Calculations on Au4Pd2Sr [#139] with HSE (remark: doubtful: it includes the strain energy of another functional's geometry) yield a formation energy of -0.45 eV atom⁻¹.
Calculations on LiLuPdSn [#216] with LDA (remark: doubtful) yield a static dielectric constant ε_0 of 25.6.